- PoBiBr (P3m1): optB88-vdW formation energy -0.64 eV/atom
- Zr3Si5C8 (P3m1): DFT (PBEsol) formation energy -0.02 eV/atom
- GaAlPSb (P2/m): DFT-LDA (remark: doubtful: it includes the strain energy of another functional's geometry) formation energy -0.03 eV/atom
- SnTe3 (P4/nmm), started as P4/nmm: SevenNet-0 (machine-learned potential) (remark: doubtful: it includes the strain energy of another functional's geometry) formation energy -0.14 eV/atom